Simulation summary

Within Meep, on r²SCAN with the gap of HSE06, LuY3N4 (Cmmm) is found to have a wire-grid extinction ratio at 365 nm of 11.6 dB and a wire-grid transmittance at 365 nm of 75 %.

NbW$_{2}$B$_{4}$ (Immm) was studied in Meep, on r²SCAN, where its wire-grid extinction ratio at 365 nm equals 24.7 dB and its wire-grid transmittance at 365 nm equals 65 %.

Within Meep, on r²SCAN, Nd$_{4}$HgS$_{2}$ (Cmcm) is found to have a wire-grid extinction ratio at 365 nm of 15.5 dB and a wire-grid transmittance at 365 nm of 63 %.

Within Meep, on r²SCAN, LaSbTe (P4/nmm) (gap: HSE06, wavelength: 365, period: 100, width: 30, height: 150) is found to have a wire-grid extinction ratio at 365 nm of 30.5 dB and a wire-grid transmittance at 365 nm of 65 %.

Within Meep, on r²SCAN+rVV10, Mg4Rh7P6 (Im-3m) is found to have a wire-grid extinction ratio at 365 nm of 27.7 dB and a wire-grid transmittance at 365 nm of 66 %.

Within Meep, on r²SCAN, Gd2RhAl6Si4 (R-3m) is found to have a wire-grid extinction ratio at 365 nm of 31.7 dB and a wire-grid transmittance at 365 nm of 65 %.

KMnCl3 (Pnma) was studied in Meep, on r²SCAN with the gap of HSE06, where its wire-grid extinction ratio at 365 nm equals 0.0 dB and its wire-grid transmittance at 365 nm equals 96 %.

Within Meep, on r²SCAN, Ho5S7 (C2/m) is found to have a wire-grid extinction ratio at 365 nm of 4.2 dB and a wire-grid transmittance at 365 nm of 89 %.

Within Meep, on r²SCAN, SrLaIr (Pnma) is found to have a wire-grid extinction ratio at 365 nm of 28.0 dB and a wire-grid transmittance at 365 nm of 65 %.

HfTe$_{5}$ (Cmcm) was studied in Meep, on r²SCAN, where its wire-grid extinction ratio at 365 nm equals 22.3 dB and its wire-grid transmittance at 365 nm equals 66 %.

CuMgSe3 (C2/c) was studied in Meep, on r²SCAN, where its wire-grid extinction ratio at 365 nm equals 11.4 dB and its wire-grid transmittance at 365 nm equals 73 %.

BaCu$_{2}$Sb$_{2}$ (P4/nmm) was studied in Meep, on r²SCAN, where its wire-grid extinction ratio at 365 nm equals 28.9 dB and its wire-grid transmittance at 365 nm equals 66 %.

double perovskite Ca$_{2}$FeWO$_{6}$ (P2$_{1}$/c) was studied in Meep, on r²SCAN+U with the gap of HSE06, where its wire-grid extinction ratio at 365 nm equals 0.8 dB and its wire-grid transmittance at 365 nm equals 95 %.

Within Meep, on r²SCAN, Sc5O7 (C2/m) is found to have a wire-grid extinction ratio at 365 nm of 0.3 dB and a wire-grid transmittance at 365 nm of 95 %.

RhAu$_{7}$ (Fm$\bar{3}$m) was studied in Meep, on r²SCAN, where its wire-grid extinction ratio at 365 nm equals 18.6 dB and its wire-grid transmittance at 365 nm equals 63 %.

Within Meep, on r²SCAN, Y$_{12}$Pd$_{6}$Al (Im$\bar{3}$) is found to have a wire-grid extinction ratio at 365 nm of 18.2 dB and a wire-grid transmittance at 365 nm of 62 %.

Within Meep, on r²SCAN with the gap of HSE06, Ag$_{2}$Ta$_{4}$O$_{11}$ (R$\bar{3}$c) is found to have a wire-grid extinction ratio at 365 nm of 0.2 dB and a wire-grid transmittance at 365 nm of 96 %.

RhO2 (P42/mnm) was studied in Meep, on r²SCAN, where its wire-grid extinction ratio at 365 nm equals 16.6 dB and its wire-grid transmittance at 365 nm equals 68 %.

Within Meep, on r²SCAN+U with the gap of HSE06, Cu$_{2}$WO$_{5}$ (C2/m) is found to have a wire-grid extinction ratio at 365 nm of 0.6 dB and a wire-grid transmittance at 365 nm of 95 %.

Within Meep, on r²SCAN, L21 Pd$_{2}$ZrIn is found to have a wire-grid extinction ratio at 365 nm of 35.7 dB and a wire-grid transmittance at 365 nm of 63 %.

Pr$_{4}$AsS$_{3}$ (Pm$\bar{3}$m) was studied in Meep, on r²SCAN, where its wire-grid extinction ratio at 365 nm equals 9.9 dB and its wire-grid transmittance at 365 nm equals 74 %.

Sc$_{3}$Ru$_{2}$Au (P4/mmm) was studied in Meep, on r²SCAN, where its wire-grid extinction ratio at 365 nm equals 31.8 dB and its wire-grid transmittance at 365 nm equals 64 %.

Within Meep, on r²SCAN, ScFe4Si2 (Pnnm) is found to have a wire-grid extinction ratio at 365 nm of 25.7 dB and a wire-grid transmittance at 365 nm of 65 %.

Sr$_{2}$CuGa (R3m) was studied in Meep, on r²SCAN, where its wire-grid extinction ratio at 365 nm equals 7.7 dB and its wire-grid transmittance at 365 nm equals 49 %.

NdTaO$_{4}$ (P2/c) was studied in Meep, on r²SCAN with the gap of HSE06, where its wire-grid extinction ratio at 365 nm equals 0.0 dB and its wire-grid transmittance at 365 nm equals 96 %.

Within Meep, on r²SCAN, C15 ZrV$_{2}$ is found to have a wire-grid extinction ratio at 365 nm of 31.8 dB and a wire-grid transmittance at 365 nm of 68 %.

Within Meep, on r²SCAN+U, YCr$_{2}$AsO$_{8}$ (Cm) (gap: own, wavelength: 365, period: 100, width: 30, height: 150) is found to have a wire-grid extinction ratio at 365 nm of 6.3 dB and a wire-grid transmittance at 365 nm of 83 %.

BaHgIn (Imm2) was studied in Meep, on r²SCAN, where its wire-grid extinction ratio at 365 nm equals 25.4 dB and its wire-grid transmittance at 365 nm equals 68 %.

Within Meep, on r²SCAN, SmAuSb2 (P4/nmm) is found to have a wire-grid extinction ratio at 365 nm of 30.2 dB and a wire-grid transmittance at 365 nm of 68 %.

Within Meep, on r²SCAN, LaSc4Ag5 (P4/mmm) is found to have a wire-grid extinction ratio at 365 nm of 17.8 dB and a wire-grid transmittance at 365 nm of 62 %.

LiTaO$_{2}$ (P6$_{3}$/mmc) was studied in Meep, on r²SCAN with the gap of HSE06, where its wire-grid extinction ratio at 365 nm equals 9.4 dB and its wire-grid transmittance at 365 nm equals 82 %.

Within Meep, on r²SCAN, AcMn$_{2}$O$_{6}$ (P$\bar{3}$1m) is found to have a wire-grid extinction ratio at 365 nm of 10.4 dB and a wire-grid transmittance at 365 nm of 80 %.